At the B2GP-PLYP-D3(BJ)//ωB97X-D3(BJ) level, the gas-phase dissociative electron attachment e⁻ + BaMe → Ba + CH3⁻ (remark: not checked against measurements) shows a thermochemical threshold energy at 0 K of 1.78 eV.
According to r2SCAN meta-GGA, monoclinic (P21/c) Hf0.5Zr0.5O2 with Mg on 3.12% of the cation sites and compensating vacancies on 1.56% of the O sites (clamped to the polar phase's (111) plane at +3% biaxial strain, in its own lowest orientation, one quasi-random Zr16Hf15MgO63 cell) (remark: not checked against measurements) has an energy relative to the polar Pca21 film of -49.9 meV per formula unit.
At the B2GP-PLYP-D3(BJ)//ωB97X-D3(BJ) level, gaseous GeMe2F2 (name: difluorodimethylgermane) (remark: not checked against measurements; the ion is at best metastable) shows an anion vertical detachment energy of 2.07 eV.
According to r2SCAN+rVV10, SiMe2(NMe2)2 adsorbed on amorphous SiO2 with 4.1 Si-CH3 per nm² (adsorbed without dissociation, 0.69/nm²) (remark: one small patch, and a learned potential made the glass) has a shortest nonbonded distance from adsorbate N to surface H of 2.53 Å and a largest change in Si-N bond length on adsorption of 0.013 Å.
According to r2SCAN+rVV10, monoclinic (P21/c) HfO2 with Ca on 3.12% of the cation sites and compensating vacancies on 1.56% of the O sites (clamped to the polar phase's (001) plane at +1% biaxial strain, in its own lowest orientation, one quasi-random Hf31CaO63 cell) (remark: not checked against measurements) has a shortest edge of the pseudocubic cell of 5.071 Å, a middle edge of the pseudocubic cell of 5.222 Å and a longest edge of the pseudocubic cell of 5.288 Å.
According to LC-ωPBE-D3(BJ)/SMD//B3LYP-D4, the aqueous cleavage of the Si-Si bond of Si(SiH3)2(OH)-SiH3 (a cluster model of silicon) by OH⁻ (3 further explicit waters, etchant at 1 mol/L, associative path) (remark: this method missed its lab check) has a Gibbs energy of the product complex relative to the separated reactants (25 °C) of -78.9 kJ/mol.
At the r2SCAN+rVV10 level, a free-standing (010) nanosheet of β-Ga2O3 (C2/m) containing 5 layers of cations (Miller indices referred to a 12.2 × 3.0 × 5.8 Å cell, clean surface) (remark: not checked against measurements; it may have no barrier to the lower form; only metastable) shows a polar displacement of the cations relative to the anions in the film's middle (in-plane magnitude) of 0.065 Å and a polar displacement of the cations relative to the anions in the film's middle (out-of-plane magnitude) of 0.010 Å.
According to r2SCAN+rVV10, an isolated Cu adatom on the bare AlN(10-10) surface has a distance to the nearest N atom (at the easiest hop's saddle) of 2.27 Å, a height above the clean surface's outermost atom (at the easiest hop's saddle) of 1.30 Å, a Bader charge (at the easiest hop's saddle) of 0.01 e and a magnitude of its Hirshfeld spin moment (at the easiest hop's saddle) of 0.37 μB.